{"compound": "Mo(CO)2* → Mo(CO)* + CO* on Mo(321) precovered with 10.8 N atoms/nm²", "system": "slab area 1.11 × 10⁻¹⁴ cm² per cell", "method": "optB88-vdW//rev-vdW-DF2", "remark": "the same calculation in rev-vdW-DF2 missed its lab check on clean surfaces' barriers; the surface itself rearranges; the layer rearranges into a higher form than its reference, and a lower one may exist; the layer has a lower arrangement that the search missed; the search may have missed a lower arrangement of the layer; only an estimate, as no saddle converged", "energy barrier for the surface reaction from the adsorbed initial state [eV]": 0.73}
{"compound": "reaction AlH(N(CH3)2)* → AlH* + N(CH3)2* on Al-terminated γ-TiAl(110)", "method": "rev-vdW-DF2", "remark": "this method missed its lab check", "energy barrier for the surface reaction from the adsorbed initial state [eV]": 0.74}
{"compound": "cleavage of chlorine from surface-bound Al(CH3)2Cl, with Al(CH3)2 and Cl both staying adsorbed, on RuAl(100) terminated by aluminum", "method": "r2SCAN+rVV10//rev-vdW-DF2", "remark": "the same calculation in rev-vdW-DF2 missed its lab check; the top lies below the separated reactants or products", "energy barrier for the surface reaction from the adsorbed initial state [eV]": 0.67, "TS energy vs. gas-phase reactant [eV]": -1.28}
{"compound": "splitting of CH3CH(CH3)NCCH2* into CH3CH(CH3)N* + CH2C* on the mixed aluminum/nickel-terminated NiAl(110) surface", "method": "rev-vdW-DF2", "remark": "this method missed its lab check", "energy barrier for the surface reaction from the adsorbed initial state [eV]": 1.01, "TS energy vs. gas-phase reactant [eV]": -0.84}
{"compound": "CH3NCH(a) → CH3NC(a) + H(a) step on the C49-TiSi2(021) slab terminated by Si (bulk cell with a < c < b)", "method": "rev-vdW-DF2", "remark": "this method missed its lab check", "energy barrier for the surface reaction from the adsorbed initial state [eV]": 0.67}
{"compound": "reaction cyclo[C(CH2CH3)(SiH)CHCHCHCH]* → (EtCp)* + SiH* on Ni/Si-terminated NiSi(010) (axes b < a < c)", "method": "RPBE//rev-vdW-DF2", "energy barrier for the surface reaction from the adsorbed initial state [eV]": 0.75}
{"compound": "formation of H* and O* from OH* on the Ru/Si-terminated (110) slab of RuSi in its CsCl-type phase", "method": "RPBE//rev-vdW-DF2", "energy barrier for the surface reaction from the adsorbed initial state [eV]": 1.52}
{"compound": "the reaction CHCHO* → C2H2* + O* on Ru(10-11)", "method": "rev-vdW-DF2", "remark": "this method missed its lab check", "energy barrier for the surface reaction from the adsorbed initial state [eV]": 0.54}
{"compound": "the reaction SiHI2* → SiHI* + I* on Mo/Si-terminated tetragonal MoSi2(110)", "method": "RPBE//rev-vdW-DF2", "energy barrier for the surface reaction from the adsorbed initial state [eV]": 0.23}
{"compound": "reaction HCl* → Cl* + H* on Si-terminated CoSi2(111) precovered with 5.4 SiCl per nm²", "system": "slab area 1.12 × 10⁻¹⁴ cm² per cell", "method": "rev-vdW-DF2", "remark": "this method missed its lab check on clean surfaces' barriers", "energy barrier for the surface reaction from the adsorbed initial state [eV]": 0.26, "activation energy of the reverse reaction from the separately adsorbed products [eV]": 0.89, "TS energy vs. gas-phase reactant [eV]": -0.05, "transition-state destabilization relative to the clean surface, both energies referenced to the gas (positive = less stable) [eV]": -0.05}
{"compound": "fragmentation of a C6 chain adsorbed on Al-terminated Al3Ti(110) into surface-bound CCCC and C2", "system": "chain-C6: a chain of bare carbon atoms", "method": "rev-vdW-DF2", "remark": "this method missed its lab check", "energy barrier for the surface reaction from the adsorbed initial state [eV]": 0.97}
{"compound": "CH3NH2(ads) → CH2NH2(ads) + H(ads) on the Ir(111) surface", "method": "optB88-vdW//rev-vdW-DF2", "remark": "the same calculation in rev-vdW-DF2 missed its lab check", "energy barrier for the surface reaction from the adsorbed initial state [eV]": 1.01, "TS energy vs. gas-phase reactant [eV]": -0.52}